Calculated properties

Formula & Space group & Case & Method & Energy relative to the unstrained cell [meV/atom] & Mean in-plane stress, positive in tension [GPa] \\
\hline
scandium(III) selenide & Pnma, no. 62 & -2% biaxial strain in the (100) plane & PET-OMat-S (machine-learned potential) & 6.779 & -2.619 \\
potassium lutetium sulfide & R$\bar{3}$m, no. 166 & -3% biaxial strain in the (10-10) plane & r²SCAN & 15.43 & -3.482 \\